Calculated properties

According to G₀W₀@r²SCAN, Mg<sub>19</sub>BeSe<sub>19</sub>S [R3m] (gap: G0W0, wavelength: 589, thickness: 500) has a calculated G0W0 band gap used for the scissor correction of the spectrum of 1.71 eV and a calculated E<sub>g</sub>^QP (G₀W₀) of 1.71 eV.
According to G₀W₀@r²SCAN, K<sub>6</sub>(XeO<sub>6</sub>)(O<sub>2</sub>) [P-1] has a calculated G0W0 band gap used for the scissor correction of the spectrum of 3.87 eV and a calculated E<sub>g</sub>^QP (G₀W₀) of 3.87 eV.
At the G₀W₀@r²SCAN level, Hf<sub>8</sub>O<sub>15</sub> [Imm2] shows a calculated G0W0 band gap used for the scissor correction of the spectrum of 2.76 eV and a calculated E<sub>g</sub>^QP (G₀W₀) of 2.76 eV.
According to G₀W₀@r²SCAN, AlWO<sub>4</sub> [C2/m] has a calculated G0W0 band gap used for the scissor correction of the spectrum of 2.71 eV and a calculated E<sub>g</sub>^QP (G₀W₀) of 2.71 eV.
At the G₀W₀@r²SCAN level, PdO2 [Pnnm] (gap: G0W0, wavelength: 248, thickness: 500) shows a calculated G0W0 band gap used for the scissor correction of the spectrum of 0.88 eV.
At the G₀W₀@r²SCAN level, Ba<sub>2</sub>CaZn<sub>2</sub>As<sub>2</sub>F<sub>4</sub> [I4/mmm] (gap: G0W0, wavelength: 193, thickness: 500) shows a calculated G0W0 band gap used for the scissor correction of the spectrum of 1.62 eV.
At the G₀W₀@r²SCAN level, Zr<sub>8</sub>O<sub>15</sub> [P1] shows a calculated G0W0 band gap used for the scissor correction of the spectrum of 2.39 eV and a calculated E<sub>g</sub>^QP (G₀W₀) of 2.39 eV.